Simulation summary

| Crystal | System | Method | Remark | Result |
|---|---|---|---|---|
| rutile GeO2 (P42/mnm) with Sb/(Sb+Ge) = 6.25% (2.2×10²¹ cm⁻³) | periodic array of neutral dopants, at the undoped r2SCAN lattice, no spin-orbit coupling | TASK on r²SCAN geometries | the same calculation in HSE06 missed its lab check | Burstein–Moss shift of the undoped host at the same electron concentration in the rigid-band approximation 1.802 eV; optical mass for the same number of electrons added to the frozen bands of the undoped host 0.562 mₑ; bare plasma energy for the same number of electrons in the rigid bands of the undoped host 2.34 eV |
| Ge (Fd-3m) doped with 1.56 at.% substitutional Mg (6.8×10²⁰ cm⁻³) | periodic array of neutral dopants, at the undoped r2SCAN lattice, no spin-orbit coupling, conduction band edge taken at L | DFT-r2SCAN | the same calculation in HSE06 missed its lab check; the band is ill-defined at some k-points; the Fermi level is uncertain | blue shift of the absorption edge 0.715 eV |
| substitutionally H-doped MgZnO2 (Pmc21), H_O on 1.56% of the O sites, 6.6×10²⁰ cm⁻³ | ordered alloy, periodic array of neutral dopants, site beside 2 Mg and 2 Zn, at the undoped r2SCAN lattice, site symmetry m, no spin-orbit coupling | TASK on r²SCAN geometries | the same calculation in HSE06 missed its lab check; another form is close in energy, and other methods may prefer it | Burstein–Moss shift of the undoped host at the same electron concentration in the rigid-band approximation 0.695 eV; optical mass for the same number of electrons added to the frozen bands of the undoped host 0.459 mₑ; bare plasma energy for the same number of electrons in the rigid bands of the undoped host 1.41 eV |
| heavily doped ZnTe (F-43m) with 1.56% substitution of Te by Sb ([Sb] = 2.8×10²⁰ cm⁻³) | periodic array of neutral dopants, at the undoped r2SCAN+rVV10 lattice, no spin-orbit coupling | DFT-r2SCAN | the same calculation in HSE06 missed its lab check | blue shift of the absorption edge 0.104 eV |
| heavily doped InSb (F-43m) with 6.25% substitution of In by Be ([Be] = 9.0×10²⁰ cm⁻³) | periodic array of neutral dopants, at the undoped r2SCAN+rVV10 lattice, no spin-orbit coupling | LAK on r²SCAN geometries | the same calculation in HSE06 missed its lab check | absorption-edge blueshift of the pristine host in the rigid-band approximation (RBA) at equivalent hole doping 0.600 eV; optical effective mass of the undoped host at the same hole concentration in the rigid-band approximation 0.405 mₑ; unscreened plasmon energy of the undoped host at matched hole density in the rigid-band approximation (RBA) 1.75 eV |
| Ge (Fd-3m) doped with 1.56 at.% substitutional Be (6.8×10²⁰ cm⁻³) | periodic array of neutral dopants, at the undoped r2SCAN lattice, no spin-orbit coupling, conduction band edge taken at L | HSE06 on r²SCAN geometries | this method missed its lab check | absorption-edge blueshift of the pristine host in the rigid-band approximation (RBA) at equivalent hole doping 0.883 eV; optical effective mass of the undoped host at the same hole concentration in the rigid-band approximation 0.318 mₑ; unscreened plasmon energy of the undoped host at matched hole density in the rigid-band approximation (RBA) 2.44 eV |
| MgZnO2 (Pmc21) with 12.5% of the Zn sites occupied by Al (2.6×10²¹ cm⁻³) | ordered alloy, periodic array of neutral dopants, at the undoped r2SCAN lattice, no spin-orbit coupling | DFT-r2SCAN | the same calculation in HSE06 missed its lab check | Burstein–Moss shift of the undoped host at the same electron concentration in the rigid-band approximation 1.588 eV; optical mass for the same number of electrons added to the frozen bands of the undoped host 0.601 mₑ; bare plasma energy for the same number of electrons in the rigid bands of the undoped host 2.46 eV |
| MgZnO2 (Pmc21) with 3.12% of the O sites occupied by F (1.3×10²¹ cm⁻³) | ordered alloy, periodic array of neutral dopants, site beside 2 Mg and 2 Zn, at the undoped r2SCAN lattice, site symmetry m, no spin-orbit coupling | TASK on r²SCAN geometries | the same calculation in HSE06 missed its lab check; another form is close in energy, and other methods may prefer it | Burstein–Moss shift of the undoped host at the same electron concentration in the rigid-band approximation 1.032 eV; optical mass for the same number of electrons added to the frozen bands of the undoped host 0.515 mₑ; bare plasma energy for the same number of electrons in the rigid bands of the undoped host 1.88 eV |
| heavily doped InP (F-43m) with 3.12% substitution of In by Ca ([Ca] = 6.1×10²⁰ cm⁻³) | periodic array of neutral dopants, at the undoped r2SCAN+rVV10 lattice, no spin-orbit coupling | LAK on r²SCAN geometries | the same calculation in HSE06 missed its lab check | absorption-edge blueshift of the pristine host in the rigid-band approximation (RBA) at equivalent hole doping 0.315 eV; optical effective mass of the undoped host at the same hole concentration in the rigid-band approximation 0.551 mₑ; unscreened plasmon energy of the undoped host at matched hole density in the rigid-band approximation (RBA) 1.24 eV |
| γ-InSe (R3m) with Cl on 3.12% of the Se sites (5.3×10²⁰ cm⁻³) | bulk layered crystal, periodic array of neutral dopants, site beside 3 In (in its layer's upper half, along z), at the undoped r2SCAN+rVV10 lattice, no spin-orbit coupling | r²SCAN on r²SCAN+rVV10 geometries | the same calculation in HSE06 missed its lab check | Burstein–Moss shift of the undoped host at the same electron concentration in the rigid-band approximation 0.881 eV; optical mass for the same number of electrons added to the frozen bands of the undoped host 0.345 mₑ; bare plasma energy for the same number of electrons in the rigid bands of the undoped host 1.46 eV |
| 1.4×10²¹ cm⁻³ C-doped GaAlAs2 (P-4m2 host, As-site dopant fraction 6.25%) | ordered alloy, periodic array of neutral dopants, at the undoped r2SCAN lattice, no spin-orbit coupling | HSE06 on r²SCAN geometries | this method missed its lab check | blue shift of the absorption edge 0.146 eV; optical effective mass of holes m*_opt 0.504 mₑ; ω_p (unscreened) 1.94 eV |
| substitutionally Zr-doped MgZnO2 (Pmc21), Zr_Mg on 3.12% of the Mg sites, 6.6×10²⁰ cm⁻³ | ordered alloy, periodic array of neutral dopants, at the undoped r2SCAN lattice, no spin-orbit coupling | LAK on r²SCAN geometries | the same calculation in HSE06 missed its lab check | Burstein–Moss shift of the undoped host at the same electron concentration in the rigid-band approximation 1.094 eV; optical mass for the same number of electrons added to the frozen bands of the undoped host 0.505 mₑ; bare plasma energy for the same number of electrons in the rigid bands of the undoped host 1.90 eV |